Compound	Symmetry	Theory	Remark	HSE06 mean altermagnetic band splitting [eV]
Gd3Y5O12	P1	a test of r2SCAN's magnetic order (no splitting calculated)	not an altermagnet	0.000
CaCu$_{3}$O$_{4}$	Pm-3n	a test of r2SCAN+U's magnetic order (no splitting calculated)	not an altermagnet	0.000
technetium dioxide	P4$_{2}$/mnm	HSE	-	0.130
silver difluoride	P4$_{1}$2$_{1}$2	HSE	-	0.072
LiCu$_{3}$O$_{4}$	C2/m	a study of an altermagnet's splitting in HSE06 (with r2SCAN+U's k-mesh correction)	from a coarse k-mesh	0.083
Tb$_{6}$OsO$_{12}$	R-3	a test of r2SCAN's magnetic order (no splitting calculated)	not an altermagnet	0.000
gamma-Ti3O5	C2/c	a test of r2SCAN+U's magnetic order (no splitting calculated)	not an altermagnet	0.000
iron tetrafluoride	P2$_{1}$/c	a test of r2SCAN+U's magnetic order (no splitting calculated)	-	0.000
YMoO3	Pnma	HSE	-	0.017
BiRuO$_{4}$	P2$_{1}$/c	a test of r2SCAN's magnetic order (no splitting calculated)	not an altermagnet	0.000
Y$_{8}$MnFe$_{4}$Sc$_{3}$O$_{24}$	Cc	HSE	-	0.127
ScMoO$_{3}$	R3c	HSE	-	0.031
Sr2V2O5	Pnma	HSE	-	0.001
TiTcO$_{4}$	P2$_{1}$2$_{1}$2	a test of r2SCAN+U's magnetic order (no splitting calculated)	not an altermagnet	0.000
Gd2GeO5	P21/c	a test of r2SCAN's magnetic order (no splitting calculated)	not an altermagnet, but too close in energy to one to be ranked	0.000
NdFeO3	R-3c	HSE	-	0.022
Ni$_{2}$MnF$_{6}$	P4$_{2}$/mnm	HSE	-	0.056
MnSn(PO$_{4}$)$_{2}$	P2$_{1}$/m	a test of r2SCAN+U's magnetic order (no splitting calculated)	-	0.000
manganese monoxide	P4$_{2}$/mnm	a test of r2SCAN+U's magnetic order (no splitting calculated)	not an altermagnet	0.000
VAs$_{2}$O$_{5}$	Cmc2$_{1}$	a test of r2SCAN+U's magnetic order (no splitting calculated)	-	0.000
Ca$_{4}$Y$_{4}$Mn$_{2}$Fe$_{3}$Zr$_{3}$O$_{24}$	Cc	HSE	-	0.110
orthorhombic LaTiO3	Pnma	HSE	-	0.011
Eu(SH)Br	P63mc	a test of r2SCAN+rVV10's magnetic order (no splitting calculated)	not an altermagnet, but too close in energy to one to be ranked	0.000
Cs2FeVSe4	P4222	HSE	-	0.137
Ho$_{2}$Cu$_{2}$O$_{5}$	Pna2$_{1}$	a study of an altermagnet's splitting in HSE06 (with r2SCAN's k-mesh correction)	from a coarse k-mesh	0.007
AgMo$_{2}$O$_{2}$(PO$_{4}$)(P$_{2}$O$_{7}$)	P2$_{1}$/c	a test of r2SCAN+U's magnetic order (no splitting calculated)	not an altermagnet, but too close in energy to one to be ranked	0.000
ferrous oxide	C2/c	HSE	-	0.036
LiFe$_{2}$O$_{3}$	Pnna	a study of an altermagnet's splitting in HSE06 (with r2SCAN+U's k-mesh correction)	from a coarse k-mesh	0.480
TiRuO$_{4}$	P2$_{1}$/c	a test of r2SCAN+U's magnetic order (no splitting calculated)	not an altermagnet	0.000
Fe$_{2}$O(PO$_{4}$)	P4$_{1}$22	a study of an altermagnet's splitting in HSE06 (with r2SCAN+U's k-mesh correction)	from a coarse k-mesh	0.353
Co2Fe6VO8(PO4)3	P1	a test of r2SCAN+U's magnetic order (no splitting calculated)	not an altermagnet	0.000
C-type iron(III) metaphosphate	-	a study of an altermagnet's splitting in HSE06 (with r2SCAN+U's k-mesh correction)	from a coarse k-mesh	0.007